Calculated properties

## Mg<sub>4</sub>BiSbP<sub>2</sub>O<sub>12</sub> in Amm2
SOGGA11 results
mean atomic volume: 13.5 Å^3/atom

## CaMg5As4 in P-3m1
PET-OMAD-S (machine-learned potential) results
mean atomic volume: 21.9 Å^3/atom